| Formula | Theory | Capacity on filling it with Li [mAh/g] |
|---|---|---|
| R-Nb$_{2}$O$_{5}$ | r2SCAN | 98 |